Simulation summary

With r²SCAN+rVV10, we obtain for CaCu3Se3 (P63/mmc) a calculated Eg of 0.00 eV.
With r²SCAN0, we obtain for GeSi7As6 (C2/m) a volume per atom of 24.1 Å³ per atom.
Calculations on the (110) facet of Br₅KSn₂ (I4/mcm) with r²SCAN+rVV10 yield a specific surface energy of 0.24 J m-2.
With r2SCAN meta-GGA, we obtain for As₄Ga₅S₅SbZn₅ (Pmm2) a magnetic moment of 0.00 μ_B/atom.
Calculations on the (112̄1) facet of Cu₇Ge₂ (P6̄2m) with r2SCAN meta-GGA yield a specific surface energy of 0.94 J m-2.
With r2SCAN meta-GGA, we obtain for ordered Hf₀.₇₅Zr₀.₂₅B (Pmm2) a formation energy per atom of -0.78 eV per atom.
Calculations on Cs₅InPb₈ (R3̄m) (temperature: 300) with Boltzmann equation in r²SCAN+rVV10 yield a direction-averaged lattice thermal conductivity κL at 300 K from dispersion-corrected r2SCAN of 0.21 W/m-K, a smallest principal value of the lattice thermal conductivity tensor at 300 K from the Boltzmann transport equation with r²SCAN of 0.19 W/m-K, a κL anisotropy (max/min) at 300 K from the r²SCAN phonon BTE of 1.20, a mean relative spectral width of the phonon modes at 300 K from Boltzmann transport theory at the r²SCAN level of 5.45 % and a fraction of the phonon thermal conductivity carried by interband tunneling at 300 K (r2SCAN BTE) of 22.38 %.
Calculations on Br₂ORu (Immm) with vdW-DF-cx yield a formation energy per atom of -0.59 eV per atom.